Compound	Space group	Case	Theory	Remark	Isotropic hyperfine interaction with the ²⁹Si nucleus [MHz]	Anisotropic ²⁹Si hyperfine constant b (A∥ = a + 2b) [MHz]
4H-SiC	P63mc	B on C's site next to Be on Si's site, 4H polytype, charge 0, spin 1/2, on the hexagonal site of Si and the quasi-cubic site of C, about Cs symmetry, nucleus: Si with 3 C at 1.87 to 1.90 Å and 1 B at 1.93 Å, 1.93 Å from the atom with the most spin	PBEsol on HSE06 geometries	this charge is never the stable one; probably depends on the cell's size; the isotropic part lacks core polarization	6.61	0.24
Si	-	Te_Si-S_Si, charge +1, spin 1/2, about Cs symmetry, nucleus: Si with 4 Si at 2.35 to 2.37 Å, 5.87 Å from the atom with the most spin, mean of 2 alike	PBEsol on HSE06 geometries	probably depends on the cell's size; sensitive to the k-mesh; the isotropic part lacks core polarization	-15.0	-0.38
HfSiO4	I41/amd	Al on Si's site next to B on Si's site, charge -1, spin 1/2, about Cs symmetry, nucleus: Si with 4 O at 1.63 to 1.64 Å, 4.15 Å from the atom with the most spin	PBEsol on HSE06 geometries	the isotropic part lacks core polarization	0.53	-0.14
zinc-blende Si0.5Ge0.5	-	Mn_i, an ordered alloy, charge 0, spin 3/2, about C3v symmetry, nucleus: Si with 4 Ge at 2.38 to 2.40 Å, 4.64 Å from the atom with the most spin, mean of 3 alike	DD-PBE0 on HSE06 geometries	the ground state is unsure; the isotropic part lacks core polarization	-4.49	-0.40
quartz (SiO2)	P3221	Zr_Si-S_O, charge +1, spin 1/2, about C1 symmetry, nucleus: Si with 3 O at 1.60 Å and 1 S at 2.13 Å, 2.13 Å from the atom with the most spin	r2SCAN on HSE06 geometries	the isotropic part lacks core polarization	28.5	0.66
β-Si3N4	-	Rh_Si, charge -2, spin 3/2, about Cs symmetry, nucleus: Si with 4 N at 1.64 to 1.76 Å, 3.08 Å from the atom with the most spin, mean of 2 alike	PBEsol on HSE06 geometries	the isotropic part lacks core polarization	-5.95	0.48